compound	symmetry	case	theory	remark	Au–P nearest-neighbour bond length for charge +1 [Å]	displacement of Au from the lattice site in charge state +1 [Å]	Au–P nearest-neighbour bond length for charge 0 [Å]	displacement of Au from the lattice site in charge state 0 [Å]	Au–P nearest-neighbour bond length for charge -1 [Å]	displacement of Au from the lattice site in charge state -1 [Å]
ordered In0.5Al0.5P	P-4m2	Au_Al center	hybrid DFT (HSE06)	this charge state isn't settled	2.38	0.17	2.43	0.03	2.44	0.04